## Fe2B5C7 (space group Amm2)
DFT (PBEsol) results
magnetic moment: 0.00 μ_B/atom

## GeTe2 (space group P-3m1)
rev-vdW-DF2 results
magnetic moment: 0.00 μ_B/atom

## La2W3O12 (space group C222)
r²SCAN0 results
magnetic moment: 0.00 μ_B/atom

## ZnBr2 (space group Ibam)
HSE06+D3 results
magnetic moment: 0.00 μ_B/atom

## Cu2Ta4O11 (space group C2/c)
DFT (PBEsol) results
magnetic moment: 0.00 μ_B/atom

## majindeite (Mg2Mo3O8)
r²SCAN+U results
magnetic moment: 0.00 μ_B/atom

## Ba4CaSb3O12 (space group Im-3m)
DFT (r2SCAN) results
magnetic moment: 0.00 μ_B/atom

## Cu3Ga3Al (space group P3m1)
DFT (r2SCAN) results
magnetic moment: 0.00 μ_B/atom